We ran r2SCAN+rVV10 on wurtzite AlN co-doped with In (8.33% of cation sites) and La (8.33% of cation sites) (σ = 0, Al<sub>40</sub>In<sub>4</sub>La<sub>4</sub>N<sub>48</sub> SQS (one configuration), homogeneous P reversal, wurtzite → h-BN-like → inverted wurtzite) (remark: this method missed its lab check; real films switch at far lower fields) and found that its intrinsic switching field from the maximum slope of the energy path, forward is 33.9 MV/cm and its E<sub>c</sub>,int from the path's maximum slope, backward direction is 33.3 MV/cm.

When wurtzite AlN with Y on 33.3% of the cation sites ((0001) film at -3% biaxial strain, one quasi-random Al32Y16N48 cell, uniform polarization reversal through the layered hexagonal structure) is calculated with DFT (LDA) (remark: the same calculation in r2SCAN+rVV10 missed its lab check; real films switch at far lower fields), the intrinsic switching field from the maximum slope of the energy path, forward is 47.5 MV/cm and the E<sub>c</sub>,int from the path's maximum slope, backward direction is 46.3 MV/cm.

We ran DFT (PBEsol) on polar orthorhombic (Pca21) HfO2 with Al on 6.25% of the cation sites and Nb on 6.25% of the cation sites ((001) film at 0% biaxial strain, one quasi-random Hf28Al2Nb2O64 cell, uniform polarization reversal with oxygen crossing the cation planes, through Pbcm) (remark: the same calculation in r2SCAN+rVV10 missed its lab check; real films switch at far lower fields) and found that its intrinsic switching field from the maximum slope of the energy path, forward is 16.4 MV/cm and its E<sub>c</sub>,int from the path's maximum slope, backward direction is 15.4 MV/cm.

When polar orthorhombic (Pca21) Hf<sub>0.5</sub>Zr<sub>0.5</sub>O<sub>2</sub> (uniform switching with polar-spacer interchange, (011) film, ε<sub>biax</sub> = +2%, one quasirandom Hf<sub>16</sub>Zr<sub>16</sub>O<sub>64</sub> cell) is calculated with r2SCAN+rVV10 (remark: this method missed its lab check; real films switch at far lower fields), the intrinsic switching field from the maximum slope of the energy path, forward is 12.5 MV/cm and the E<sub>c</sub>,int from the path's maximum slope, backward direction is 12.4 MV/cm.

We ran r2SCAN+rVV10 on HfO<sub>2</sub>:(Ca,W) in the polar Pca2₁ phase, on 6.25% and 6.25% of cation sites respectively (σ = 0, one Hf<sub>28</sub>Ca<sub>2</sub>W<sub>2</sub>O<sub>64</sub> SQS supercell, coherent polarization reversal with polar/spacer layer exchange) (remark: this method missed its lab check; another path to the same state is lower; real films switch at far lower fields) and found that its intrinsic switching field from the maximum slope of the energy path, forward is 11.3 MV/cm and its E<sub>c</sub>,int from the path's maximum slope, backward direction is 12.5 MV/cm.

When Ti-substituted Pca2₁ Hf<sub>0.25</sub>Zr<sub>0.75</sub>O<sub>2</sub>, 3.12% of cation sites (no applied stress, one quasirandom Zr<sub>24</sub>Hf<sub>7</sub>TiO<sub>64</sub> supercell, single-domain homogeneous reversal, Pbcm-mediated, O crossing from one side of the cation planes to the other) is calculated with DFT (LDA) (remark: the same calculation in r2SCAN+rVV10 missed its lab check; real films switch at far lower fields), the intrinsic switching field from the maximum slope of the energy path, forward is 14.7 MV/cm and the E<sub>c</sub>,int from the path's maximum slope, backward direction is 14.7 MV/cm.

When wurtzite AlN with Be on 25% of the cation sites and Ge on 25% of the cation sites (stress-free, one quasi-random Al24Be12Ge12N48 cell, uniform polarization reversal through the layered hexagonal structure) is calculated with r2SCAN+rVV10 (remark: this method missed its lab check; real films switch at far lower fields), the intrinsic switching field from the maximum slope of the energy path, forward is 37.4 MV/cm and the E<sub>c</sub>,int from the path's maximum slope, backward direction is 36.8 MV/cm.

We ran DFT (LDA) on polar orthorhombic (Pca21) ZrO2 with Be on 3.12% of the cation sites and compensating vacancies on 1.56% of the O sites ((001) film at -2% biaxial strain, one quasi-random Zr31BeO63 cell, uniform polarization reversal with oxygen crossing the cation planes, through Pbcm) (remark: the same calculation in r2SCAN+rVV10 missed its lab check; real films switch at far lower fields) and found that its intrinsic switching field from the maximum slope of the energy path, forward is 20.0 MV/cm and its E<sub>c</sub>,int from the path's maximum slope, backward direction is 15.7 MV/cm.

When HfO<sub>2</sub>:(Sc,W) in the polar Pca2₁ phase, on 12.5% and 6.25% of cation sites respectively (fully relaxed, one Hf<sub>26</sub>Sc<sub>4</sub>W<sub>2</sub>O<sub>64</sub> SQS, uniform switching through the tetragonal P4_2/nmc structure) is calculated with DFT (PBEsol) (remark: the same calculation in r2SCAN+rVV10 missed its lab check; the tetragonal structure is distorted; real films switch at far lower fields), the intrinsic switching field from the maximum slope of the energy path, forward is 15.6 MV/cm and the E<sub>c</sub>,int from the path's maximum slope, backward direction is 13.5 MV/cm.

When Hf<sub>0.5</sub>Zr<sub>0.5</sub>O<sub>2</sub>:(Sc,W) in the polar Pca2₁ phase, on 12.5% and 6.25% of cation sites respectively (fully relaxed, one Hf<sub>13</sub>Zr<sub>13</sub>Sc<sub>4</sub>W<sub>2</sub>O<sub>64</sub> SQS, uniform switching through the tetragonal P4_2/nmc structure) is calculated with DFT (PBEsol) (remark: the same calculation in r2SCAN+rVV10 missed its lab check; the tetragonal structure is distorted; real films switch at far lower fields), the intrinsic switching field from the maximum slope of the energy path, forward is 13.1 MV/cm and the E<sub>c</sub>,int from the path's maximum slope, backward direction is 10.4 MV/cm.

When HfO<sub>2</sub>:(La,V) in the polar Pca2₁ phase, on 6.25% and 6.25% of cation sites respectively (no applied stress, one quasirandom Hf<sub>28</sub>La<sub>2</sub>V<sub>2</sub>O<sub>64</sub> supercell, single-domain homogeneous reversal, Pbcm-mediated, O crossing from one side of the cation planes to the other) is calculated with DFT (PBEsol) (remark: the same calculation in r2SCAN+rVV10 missed its lab check; real films switch at far lower fields), the intrinsic switching field from the maximum slope of the energy path, forward is 14.9 MV/cm and the E<sub>c</sub>,int from the path's maximum slope, backward direction is 10.7 MV/cm.

We ran DFT (PBEsol) on wurtzite ZnO with Li on 4.17% of the cation sites and B on 4.17% of the cation sites (stress-free, one quasi-random Zn44Li2B2O48 cell, uniform polarization reversal through the layered hexagonal structure) (remark: the same calculation in r2SCAN+rVV10 missed its lab check; real films switch at far lower fields) and found that its intrinsic switching field from the maximum slope of the energy path, forward is 22.5 MV/cm and its E<sub>c</sub>,int from the path's maximum slope, backward direction is 21.3 MV/cm.